Calculated properties

According to HSE06, NaLi₂PSe₄ (I4̄2m, #121) has a theoretical energy gap of 2.38 eV.

According to r2SCAN, Mg₅Ag₆Ga (Immm, #71) has a bandwidth of hyperbolic dispersion of 0.00 eV and a mean imaginary part of the interband dielectric function from 800 to 2500 nm of 24.